Calculated properties

Calculations on Al4PAsSb2 (Cm, No. 8) with PBE+D3(BJ) yield a directionally averaged hole effective mass (harmonic mean) of 0.222 m0.

With PBE+D3(BJ), we obtain for TiReS3Se (P3m1, No. 156) (at a pressure of 1.5 GPa) a cell parameter a of 3.272 Å, a lattice parameter c of 11.56 Å, a mass density of 6.338 g/cm³, an average nearest-neighbour interatomic distance of 2.415 Å, a shortest S–neighbor distance in the first coordination shell of 2.388 Å and a largest S–ligand distance in the first coordination shell of 2.395 Å.

With r²SCAN, we obtain for Ca4InBi (P4mm, No. 99) a mass density of 3.951 g/cm³, an average nearest-neighbour interatomic distance of 3.254 Å, a cell parameter a of 4.878 Å, a lattice parameter c of 8.550 Å and a mean distance between the indium site and the 9 closest atoms of 3.394 Å.

Calculations on LiC6 (P6/mmm) with WC yield a density of states within about 0.2 eV of the Fermi energy of 0.164 states/eV per atom.

With GGA-PBEsol, we obtain for CsKAs2F12 (P-1, No. 2) an electron band mass of 0.88 m0.

Calculations on Zr2GeO6 (I4/mmm) with SevenNet-l3i5 (machine-learned potential) yield an atomic volume of 11 Å³ per atom.

With PW91, we obtain for MnS (P63/mmc) a magnetic moment of 0.0 μB/atom.

Calculations on SiGe (P3m1, No. 156) with LDA yield an atomic volume of 21 Å³ per atom.

Calculations on DyFeCo4 (P-6m2, No. 187) with PET-OMat-S (machine-learned potential) yield a C44 of 56.43 GPa, a polycrystalline Poisson's ratio ν (Hill average) of 0.307, a polycrystalline longitudinal sound velocity of 4.831 km s⁻¹, a S-wave velocity of the polycrystalline material of 2.551 km s⁻¹ and a θD^el of 353.4 K.

Calculations on LiAgGa2S4 (I-42m, No. 121) (-1.2% (001) biaxial strain) with GGA-PBEsol yield an atomic volume of 20 Å³ per atom.

With GGA-PBEsol, we obtain for Cd2Zn2S3Se (P3m1, No. 156) (-1.5% (0001) biaxial strain) an atomic volume of 22 Å³ per atom.

Calculations on B1 calcium sulphide (at a pressure of 3 GPa) with HSE yield a theoretical minimum direct energy gap of 4.461 eV. Experimentally, CaS (NaCl type, Fm-3m) at ambient pressure has a smallest direct gap of 5.34 eV (single crystal, 2 K, direct gap at X point).

Calculations on wurtzite indium(III) phosphide (P6_3mc, No. 186) with RPBE+D3 yield a compression modulus of 60 GPa. In experiments on InP (cubic, F-43m), the bulk modulus is 71 GPa.

Calculations on Co2IrNiAs2 (P-62m, No. 189) with GGA-PBE (remark: doubtful) yield a density of states within about 0.4 eV of the Fermi energy of 0.878 states/eV per atom and a spin polarization near the Fermi level of -46.54 %.

With SevenNet-0 (machine-learned potential), we obtain for MgZnSn2O6 (R3) an atomic volume of 12 Å³ per atom.

With HSE06@PBE, we obtain for BiGaO3 (C2/m, No. 12) a theoretical band gap of 2.6 eV.

Calculations on GeSSe (P3m1, No. 156) with r²SCAN+D3(BJ) (remark: doubtful: it includes the strain energy of another functional's geometry) yield a ΔEf of -0.3 eV atom⁻¹.

With SevenNet-0 (machine-learned potential), we obtain for HfZrW2Nb2 (Imm2, No. 44) (remark: without LO-TO splitting) a highest Γ-point phonon frequency of 156 cm⁻¹.

With GGA-PBE, we obtain for FePdB2 (I-4m2, No. 119) (constrained to the FeNiB2 lattice) a density of states within about 0.2 eV of the Fermi energy of 0.568 states/eV per atom, a spin polarization near the Fermi level of -70.84 % and a maximum local spin moment of 0.684 μ_B.

With GGA-PBEsol, we obtain for PtAgCu2 (P2, No. 3) a mass density of 13.03 g/cm³, an average nearest-neighbour interatomic distance of 2.640 Å, a cell parameter a of 4.598 Å, a lattice parameter b of 5.386 Å, a lattice parameter c of 4.672 Å and an interaxial angle β in the conventional cell of 108.7 degrees.

Calculations on hafnium titanate (I-4m2, No. 119) (-2.4% (001) biaxial strain) with revPBE yield an atomic volume of 13 Å³ per atom.

Calculations on TiSi3O8 (P-4m2, No. 115) (ordered, space group Pmm2) with rigid-ion Morse (force field) yield a ΔE relative to the P-4m2 configuration of 0.000 meV per atom.

Calculations on Ti2SiGe (C2/m, No. 12) (-1% (001) biaxial strain) with GGA-PBEsol yield an atomic volume of 15 Å³ per atom.

Calculations on Mo2RhPt (Pmm2, No. 25) ((100)-plane biaxial strain: +1.6%, cell clamped out of plane) with RPBE yield a theoretical band gap of 0.0 eV.

With GW (G0W0@PBE), we obtain for diamond (carbon) a theoretical minimum direct energy gap of 7.354 eV. When it is measured, the smallest direct gap is 7.12 eV (diamond, onset of direct absorption, natural diamond, optical absorption).

With GGA-PBEsol, we obtain for Pb2RuTaO6 (P4/mmm, No. 123) a cell parameter a of 4.002 Å, a lattice parameter c of 7.957 Å, a mass density of 10.32 g/cm³, an average nearest-neighbour interatomic distance of 2.121 Å, a shortest O–neighbor distance in the first coordination shell of 1.963 Å and a largest O–ligand distance in the first coordination shell of 2.016 Å.

Calculations on NbTi3C2Si2 (Pmm2, No. 25) ((010)-plane biaxial strain: +1%, cell clamped out of plane) with GGA-PBEsol yield a density of states within about 0.2 eV of the Fermi energy of 0.684 states/eV per atom, a strain energy per atom of 2.946 meV per atom and a mean in-plane stress σ∥ (positive = tensile) of 3.486 GPa.

Calculations on InB2Sb3 (P3m1, No. 156) with PET-OMAD-S (machine-learned potential) yield an atomic volume of 22 Å³ per atom.

With GGA-PBEsol, we obtain for Mn2FeCo (Immm, No. 71) ((001)-plane biaxial strain: +2.4%, cell clamped out of plane) (remark: doubtful) a magnetic moment of 1.7 μB/atom.

Calculations on BaSrZr2O6 (P4/mmm, No. 123) (at a pressure of 8 GPa) with r²SCAN yield a theoretical minimum direct energy gap of 4.100 eV.

With PET-MAD-S 1.6 (machine-learned potential), we obtain for B2PSb (R3m) an atomic volume of 15 Å³ per atom.

With r²SCAN+rVV10, we obtain for HfWNb2O8 (Cmm2, No. 35) (remark: doubtful: it includes the strain energy of another functional's geometry) a ΔEf of -2.8 eV atom⁻¹.